Within AM05, rhombohedral ordered In0.5Ga0.5P0.75Sb0.25 (R3m) is found to have a near-Fermi-level density of states (DOS, window half-width ≈ 0.2 eV) of 0.030 states/eV per atom.
Within r2SCAN, rhombohedral SrSb2SnO6 (R3) (uniaxial strain ε = +1.5% along [0001]) (remark: doubtful) is found to have a ΔE vs. the undeformed cell of 0.712 meV atom⁻¹ and a uniaxial normal stress (compression negative) of 0.851 GPa.
tetragonal TiTaV2Ge2 (P4mm) was studied in r2SCAN, where its a-axis lattice constant equals 3.573 angstrom, its c-axis length equals 7.070 angstrom, its ρ equals 8.755 g/cm3 and its average nearest-neighbor distance ⟨dNN⟩ equals 2.575 angstrom.
Within B1WC, ZnHgTe2 (P3m1) is found to have a computed smallest direct gap of 0.926 eV.
tetragonal Ti2RuB2 (P4/mbm) was studied in r2SCAN, where its a-axis lattice constant equals 5.848 angstrom, its c-axis length equals 3.181 angstrom, its ρ equals 6.668 g/cm3 and its average nearest-neighbor distance ⟨dNN⟩ equals 2.136 angstrom.
Within PET-OMAD-S (machine-learned potential), orthorhombic TiAuZnSi (Pmmm) (remark: without LO-TO splitting) is found to have a top zone-centre optical mode of 332 1/cm.
Within r2SCAN, rhombohedral MgHg6Se5Te2 (R3m) (biaxially strained by -2.4% in the (0001) plane) (remark: without LO-TO splitting) is found to have a top zone-centre optical mode of 315 1/cm.
Within PBEsol, AgSbS (C2/m) (at 3 GPa) (remark: without LO-TO splitting) is found to have a top zone-centre optical mode of 263 1/cm.
tetragonal ScAl5N6 (P-4m2) (biaxially strained by +1.6% in the (110) plane) was studied in r2SCAN, where its ΔE vs. the undeformed cell equals 4.199 meV atom⁻¹ and its mean biaxial stress (tension positive) equals 3.840 GPa.
Within HISS+SOC, Al4NP2As (Pmm2) (+1% uniaxial strain along [001], other dimensions held) is found to have a computed smallest direct gap of 1.813 eV.
Within r2SCAN, triclinic CsSnAlF6 (P1) (remark: doubtful) is found to have a formation enthalpy of -3.21 eV atom⁻¹.
Within HSE06, orthorhombic NiPt2Cu (Pmmm) is found to have a computed band gap of 0.00 eV.